DFT results

monoclinic HfO2 (No. 14), Ir incorporated on the Hf sublattice, charge -2, spin 1/2, about C1 symmetry by r2SCAN on HSE06 geometries (remark: this charge is never the stable one) → spin population summed over all Hf atoms 0.01 electrons, spin population summed over all Ir atoms 0.80 electrons, spin population summed over all O atoms 0.19 electrons